Calculated properties

Q: What does r²SCAN give for Zn2HgSe3 (Cc, #9)?
A: The calculated band-gap energy is 0.85 eV.

Q: What does r²SCAN give for the (112) surface of CdAsP (I212121)?
A: The surface energy σ is 0.56 J/m2.

Q: What does r2SCAN+rVV10 give for Sn3S4 (C2/m, #12)?
A: The formation enthalpy is -0.47 eV atom⁻¹.

Q: What does r²SCAN give for the (001) surface of Ti3Al5 (Pmmm)?
A: The surface energy σ is 1.69 J/m2.

Q: What does revTPSS give for PdCa2Si (P2_1/m, #11)?
A: The theoretical density is 3.68 g/cm3 and the DOS(E_F) is 0.49 per eV per atom.

Task: estimate the HSE result for Cd3MgTe4 (Amm2, #38).
Answer: calculated band-gap energy 1.83 eV

Q: What does r²SCAN give for Al13La16 (P-62m, #189)?
A: The critical strain at the ideal tensile strength is 16 % and the theoretical tensile strength along c is 5.88 GPa.

Q: What does r²SCAN give for CoPdP (P4/nmm)?
A: The net magnetization is 0.00 μ_B/atom.

Task: estimate the r2SCAN+U fit to orders, Monte Carlo result for inverse spinel Fe2NiO4 (Imma, #74) (transition: Curie).
Answer: Curie point from a fit to magnetic orderings 714 K
Experiment gives Fe2NiO4 (trevorite, Fd-3m) a Curie temperature of 585 °C, or 858 K.

Task: estimate the r²SCAN result for Cu3SiO4 (I-42m, #121).
Answer: theoretical density 5.34 g/cm3, decomposition energy (negative if stable) 144 meV/atom, atomisation energy per atom 4.84 eV atom⁻¹ and DOS(E_F) 0.61 per eV per atom

Q: What does r2SCAN+U give for CrPdSbO6 (P4_2nm, #102)?
A: The theoretical density is 6.47 g/cm3 and the decomposition energy (negative if stable) is 7 meV/atom.

Task: estimate the r2SCAN+rVV10 result for MnCd4Te5 (I-4, #82).
Answer: bulk modulus K 43 GPa